Calculated properties

At the r2SCAN level, Fe2Co3 (R-3m, #166) shows a spectral position of the reflectivity minimum of 540 nm and a dip reflectivity R_dip of 46 %.

At the r2SCAN level, Ca3Ni2Cu2P4 (P-3m1, #164) shows a spectral position of the reflectivity minimum of 570 nm and a dip reflectivity R_dip of 32 %.

According to r2SCAN+rVV10, LiLaBi (P6_3/mmc, #194) has a spectral position of the reflectivity minimum of 420 nm and a dip reflectivity R_dip of 38 %.

According to r2SCAN, HfIrPdIn (F-43m) has a spectral position of the reflectivity minimum of 610 nm and a dip reflectivity R_dip of 35 %.

According to r2SCAN, Sc2CuAg3 (P4mm) has a spectral position of the reflectivity minimum of 720 nm and a dip reflectivity R_dip of 46 %.

According to r2SCAN, LaMg4Cu2 (Cmmm, #65) has a spectral position of the reflectivity minimum of 460 nm and a dip reflectivity R_dip of 55 %.

At the r2SCAN+rVV10 level, KTlAgCl4 (Cmcm, #63) shows a spectral position of the reflectivity minimum of 540 nm and a dip reflectivity R_dip of 3 %.

At the r2SCAN level, Hf8RhPd3 (P4/mmm, #123) shows a spectral position of the reflectivity minimum of 420 nm and a dip reflectivity R_dip of 51 %.